Calculations on orthorhombic NbW3S8 (Pmm2) (on the lattice of NbW3Se8) with rev-vdW-DF2 yield a calculated band gap of 0.00 eV.